Simulation summary

Calculations on Pb2Si4C5Ge in Pm with PET-MAD-S 1.6 (machine-learned potential) yield a shear modulus (Hill average) of 83.27 GPa, a Young's modulus (Hill average) of 207.2 GPa, a highest zone-centre vibration of the computed cell of 853.5 cm⁻¹, a Poisson's ratio (Hill average) of 0.244, a longitudinal speed of sound in a polycrystal of 6.225 km/s and a transverse speed of sound in a polycrystal of 3.623 km/s.